Simulation summary

- AlSBr (C2/m): HSE06+D3 ρ_calc 2.777 g/cc, mean NN distance 2.259 Å, unit cell dimension a 14.26 Å, unit-cell parameter b 3.692 Å, length of lattice vector c 6.798 Å, angle β between the conventional lattice vectors a and c 111.7 degrees